Simulation summary

Crystal & System & Functional & Remark & Result \\
\hline
amorphous HfO2 surface with an OH density of 6.7 nm⁻² & MoCl5 adsorbed on a full inhibitor layer of trimethoxy(propyl)silane (bound by Si(nPr)(OMe)3 + H* → SiC5H13O2* + CH4O; 2.5 per nm²), 1.19 nm² cell & transition-state theory on rev-vdW-DF2//r2SCAN+rVV10 & not checked against measurements; one patch of a glass that a learned potential made; with estimated vibrations & log10(k_des/s⁻¹) for molecular desorption at 250 °C 12.2 \\
bare Cu(111) slab & (1-ethyl-1,4-cyclohexadiene)(ethylbenzene)ruthenium adsorbed on a full inhibitor layer of 3-hexyne (bound by hexyne → C6H9* + ½ H2; 2.7 per nm²), 1.48 nm² cell & transition-state theory on optB88-vdW//r2SCAN+rVV10 & not checked against measurements; with estimated vibrations & log10(k_des/s⁻¹) for molecular desorption at 150 °C 9.9; log10(k_des/s⁻¹) for molecular desorption at 250 °C 11.7; log10(k_des/s⁻¹) for molecular desorption at 350 °C 12.9 \\
amorphous SiO2 surface with an OH density of 4.1 nm⁻² & Co(CO)3(NO) adsorbed on a full inhibitor layer of (dimethylamino)trimethylsilane (bound by SiMe3(NMe2) + H* → SiC3H9* + C2H7N; 2.8 per nm²), 1.45 nm² cell & transition-state theory on optB88-vdW//r2SCAN+rVV10 & not checked against measurements; one patch of a glass that a learned potential made; the slab has a lower form; with estimated vibrations & log10(k_des/s⁻¹) for molecular desorption at 150 °C 10.5; log10(k_des/s⁻¹) for molecular desorption at 250 °C 11.7; log10(k_des/s⁻¹) for molecular desorption at 350 °C 12.5 \\
bare TiN(100) slab & (ethylcyclopentadienyl)(pyrrolyl)ruthenium adsorbed on a full inhibitor layer of butanethiol (bound by BuSH → C4H9S* + ½ H2; 5.6 per nm²), less one molecule per cell,, 1.78 nm² cell & transition-state theory on r2SCAN+rVV10 & not checked against measurements; the reference layer relaxed to a lower form; with estimated vibrations & log10(k_des/s⁻¹) for molecular desorption at 150 °C 12.6 \\
bare W(110) slab & tetrakis(dimethylamido)hafnium adsorbed on a full inhibitor layer of butyltrihydroxysilane (bound by Si(nBu)(OH)3 → SiC4H11O3* + ½ H2; 5.4 per nm²), 1.48 nm² cell & transition-state theory on optB88-vdW//r2SCAN+rVV10 & not checked against measurements; with estimated vibrations & log10(k_des/s⁻¹) for molecular desorption at 150 °C 11.2; log10(k_des/s⁻¹) for molecular desorption at 250 °C 12.7 \\